DFT results

- yttrium zirconium copper oxide Y2Zr2Cu2O (No. 139): r²SCAN relative mass increase Δm/m0 for the first Mg uptake step 3.2 %
- CsY3ThCoNi2C9 (Pmn21): r²SCAN relative mass increase Δm/m0 for the first Mg uptake step 38.9 %
- scandium boride ScB3 (No. 51): r²SCAN relative mass increase Δm/m0 for the first Mg uptake step 6.3 %
- Ti4Al2O (P-3m1): r²SCAN relative mass increase Δm/m0 for the first Mg uptake step 4.6 %